Computed values

r2SCAN+rVV10 run on (111)-cut slab of r-phase (R3) HfO₂ with 5 cationic layers and vacuum on both sides, indexed on a 5.1 × 5.1 × 5.1 Å cell, with 2 H2O taken up on each face per 44 Å² cell, faces named by its polarization as cut (remark: not checked against measurements; the film left that phase as it relaxed, and what it became depends on the search) finished: cation Bader charge averaged over cation layer 1 (layer 1 at the positive polar face) = 2.66 e, cation Bader charge averaged over cation layer 2 (layer 1 at the positive polar face) = 2.66 e, cation Bader charge averaged over cation layer 3 (layer 1 at the positive polar face) = 2.66 e, cation Bader charge averaged over cation layer 4 (layer 1 at the positive polar face) = 2.66 e, cation Bader charge averaged over cation layer 5 (layer 1 at the positive polar face) = 2.66 e
DD-RSH-CAM run on CdI2-type hafnium disulfide, substitutional Ge on the Hf site (remark: a charge may not be stable) finished: charge-state transition level (0/2+) referenced to the VBM = 0.21 eV, charge-state transition level (0/2+) under the CBM = 1.83 eV, charge-state transition level (-/0) referenced to the VBM = 1.36 eV, charge-state transition level (-/0) under the CBM = 0.68 eV, charge-state transition level (2-/-) referenced to the VBM = 1.43 eV, charge-state transition level (2-/-) under the CBM = 0.61 eV
r2SCAN with spin–orbit coupling run on Rh6Sn4B (P63/mmc), r2SCAN structure finished: ρλ along the a axis at constant λ = 48.4 ×10⁻¹⁶ Ω m², resistivity–mean free path product for transport along c, constant-λ approximation = 23.1 ×10⁻¹⁶ Ω m², resistivity × mean free path (constant MFP, based on direction-averaged conductivity) = 35.5 ×10⁻¹⁶ Ω m²
B2GP-PLYP-D3(BJ)//ωB97X-D3(BJ) run on the gas-phase dissociative electron attachment e⁻ + SiEtF3 → SiEtF2 + F⁻ (remark: not checked against measurements) finished: thermodynamic energy threshold E_thr at 0 K = 3.62 eV
HSE06 on r2SCAN geometries run on gallium antimonide (F4̄3m, No. 216), Cu interstitial at the (111) intrinsic stacking fault, defect charge of +1 (remark: not checked against measurements) finished: minimum segregation energy over sites in the planar fault, for the side of the polar fault on which the defect has the lower energy, negative if bound to the fault = -0.066 eV
rev-vdW-DF2 run on cyclo[CCHCHCHCHCH]* + * → cyclo[CCCHCHCHCH]* + H* over Ru(0001) (remark: not checked against measurements) finished: ΔE_rxn (species adsorbed separately) = 0.42 eV
BEEF-vdW on rescaled rev-vdW-DF2 geometries run on S_Ru in RuSi(110) (CsCl type, Ru/Si termination, depth 4.2 Å) (remark: the same calculation in rev-vdW-DF2 missed its lab check on pure metals) finished: substitutional formation energy E_f (μ_S from gaseous H₂S minus H₂, μ_Ru from bulk solid Ru) = 4.38 eV
PBE0-D3(BJ)//ωB97X-D3(BJ) run on electron-impact cracking of SiHCl₂ gas to SiHCl⁺ + Cl + 2e⁻ (remark: not checked against measurements) finished: thermodynamic energy threshold E_thr at 0 K = 12.52 eV
B2GP-PLYP-D3(BJ)//ωB97X-D3(BJ) run on gas-phase ion-pair formation e⁻ + PH(OMe) → PH⁻ + OCH3⁺ (rearranged) + e⁻ (remark: not checked against measurements) finished: thermodynamic energy threshold E_thr at 0 K = 9.59 eV
scalar-relativistic MP2 run on two-atom system of uncharged F and Cu in free space, lowest state found, E(AB) − E(A) − E(B) (remark: not checked against measurements) finished: interaction energy at a separation of 1 Å = 30.06 eV, interaction energy at a separation of 1.1 Å = 15.26 eV, interaction energy at a separation of 1.2 Å = 6.131 eV, interaction energy at a separation of 1.3 Å = 0.696 eV, interaction energy at a separation of 1.4 Å = -2.267 eV, interaction energy at a separation of 1.5 Å = -3.730 eV
PBEsol + a Boltzmann size-effect model run on orthorhombic palladium monosilicide, orientation-averaged, single crystal, diffuse surface scattering (p = 0) (remark: not checked against measurements; its bulk resistivity comes from a calculation that missed its lab check) finished: electrical resistivity at T = 295 K for a square cross-section interconnect line with 5 nm width = 42.6 micro-ohm cm, electrical resistivity at T = 295 K for a square cross-section interconnect line with 10 nm width = 28.2 micro-ohm cm, electrical resistivity at T = 295 K for a square cross-section interconnect line with 20 nm width = 21.0 micro-ohm cm, electrical resistivity at T = 295 K for a square cross-section interconnect line with 50 nm width = 16.9 micro-ohm cm
PBE0-D3(BJ)//ωB97X-D3(BJ) run on gas-phase ion-pair formation e⁻ + nBuNH2 → CH3CH2CH2CH2NH⁺ (rearranged) + H⁻ + e⁻, parent molecule: butylamine (remark: not checked against measurements) finished: thermodynamic energy threshold E_thr at 0 K = 8.66 eV
scalar-relativistic PBE0 run on an isolated pair of neutral N and Se atoms, lowest electronic state found, classical scattering by the repulsive part of the potential, by centre-of-mass energy (remark: not checked against measurements) finished: σm at 100 eV = 2.45 Å², σm at 300 eV = 1.41 Å², σm at 1000 eV = 0.648 Å², σm at 3000 eV = 0.284 Å²
DD-RSH-CAM run on HfZrO4 (P-1), C on O's site, an ordered alloy, on the 2i site with 1 Hf + 2 Zr + 1 O neighbours at a mean 2.20 Å finished: shortest C–Zr separation, defect charge -2 = 2.03 Å, off-centre displacement of the C atom at charge -2 = 0.25 Å
ωB97M-V without VV10//ωB97X-D3(BJ) run on gaseous GeCl(OMe), name: chloro(methoxo)germanium (remark: not checked against measurements) finished: orientationally averaged static electronic polarizability = 9.35 Å³
DFT-LDA run on ytterbium-doped wurtzite AlN (4.17% of cation sites), zero external stress, random alloy modelled by one Al₄₆Yb₂N₄₈ SQS finished: static relative permittivity εr normal to c at constant strain = 8.31, static k value along c at fixed strain = 9.90